First-principles data

Sn3GaCuO8 (#8) was studied in v2-sregTM, where its density of states within about 0.4 eV of the Fermi energy equals 0.383 states/eV per atom.
A neutral Ca vacancy in CaVB4 (P6/mmm) (24-atom cell) was studied in revTPSS, where its density of states within about 0.4 eV of the Fermi energy equals 0.270 states/eV per atom.